Within HSE06, Sc on Hf's site next to Sc on Hf's site in HfO2 (Pca21) is found to have a spin magnetic moment in the 0 charge state of 0 Bohr magnetons and a spin magnetic moment in the -2 charge state of 0 Bohr magnetons.